Calculated properties

r²SCAN predicts that Al<sub>2</sub>CaPt (space group Cmcm, #63) has a ΔH<sub>f</sub> of -0.9 eV/atom.